* SiO2/4H-SiC(11-20) structure after nitridation, interstitial H (charge +1; 1.9 Å into the 4H-SiC from the interface; nearest its centre are H at 0.0 Å, N at 1.0 Å and Si at 2.0 Å) in a stack: PBEsol on HSE06 geometries (remark: atoms' shifts narrowly missed their lab check; one small model of the interface) initial-state contribution to the defect-induced C 1s binding-energy shift ΔEB, averaged over 2 atoms at a distance of 3.4 Å from the defect center 0.57 eV